According to r²SCAN, an H atom (neighbours Ga at 1.59 Å (which has 3 O), Zn at 1.77 Å (3 O); nearest O at 2.73 and 2.84 Å) at an O vacancy holding two H (charge 0; as two H on metals; the missing O was bonded to 2 Ga and 1 Zn; nearest metals Ga at 1.7 Å, Zn at 1.9 Å, Ga at 2.9 Å, Zn at 3.4 Å and Zn at 3.6 Å) in gallium zinc oxide (amorphous, 1 Ga per 5 Zn) (remark: such values missed their lab check, which had only other elements; a learned potential made the glass; includes a lasting rearrangement of the glass) has a C_Q(²H) of 0.090 MHz and a η_Q of 0.15.